* orthorhombic TaSi3C4 (Amm2, orthorhombic): MACE-MPA-0 (machine-learned potential) (remark: without LO-TO splitting) highest zone-center phonon frequency 690 cm-1
* cubic Ba2IrZnO6 (Fm-3m, cubic): GGA-PBEsol (remark: without LO-TO splitting) highest zone-center phonon frequency 732 cm-1